Calculated properties

crystal & symmetry & method & result \\
\hline
Hf2V4Zn3C3 & C2/c & DFT (r2SCAN) & V$_{zz}$(Hf) 12.4 ×10²¹ V/m²; EFG asymmetry parameter η at the Hf site 0.31; magnitude of the Hf quadrupole coupling constant 1008 MHz; position of the highest-frequency peak in the hafnium NQR spectrum 214 MHz \\
RhHfAs & Pnma & DFT (r2SCAN) & V$_{zz}$(As) 5.25 ×10²¹ V/m²; EFG asymmetry parameter η at the As site 0.01; magnitude of the As quadrupole coupling constant 39.5 MHz; position of the highest-frequency peak in the arsenic NQR spectrum 19.7 MHz \\
Au$_2$AgRbS$_2$ & C2/m & r2SCAN+rVV10 & V$_{zz}$(Rb) -3.40 ×10²¹ V/m²; EFG asymmetry parameter η at the Rb site 0.61; magnitude of the Rb quadrupole coupling constant 11.0 MHz; position of the highest-frequency peak in the rubidium NQR spectrum 5.83 MHz; V$_{zz}$(Ag) -17.6 ×10²¹ V/m²; EFG asymmetry parameter η at the Ag site 0.12 \\
Zr3TiCo8 & R3m & DFT (r2SCAN) & V$_{zz}$(Ti) -0.45 ×10²¹ V/m²; EFG asymmetry parameter η at the Ti site 0.00; magnitude of the Ti quadrupole coupling constant 2.70 MHz; position of the highest-frequency peak in the titanium NQR spectrum 0.579 MHz \\